O-vacancy defect near the interface of an amorphous SiO2 film on amorphous InGaZnO4 (model #2) (1.7 Å into the amorphous SiO2 from interface 1) was studied in TASK (remark: one site in one model; includes a wider rearrangement of the stack; the same calculation in HSE06 missed its lab check), where its transition level above valence band of amorphous InGaZnO4 (+2/0) equals 1.42 eV.